Simulation summary

Within VASP (PBEsol with hybrid band edges), Al-doped 4H-SiC (N_Al = 10^19.55 cm⁻³, T_growth = 1900 °C, anion share = 1) is found to have a log10 of the holes per cm³ of 17.13, a log10 of the compensating charge per cm³ of 16.54 and a supersaturation of -0.299 eV.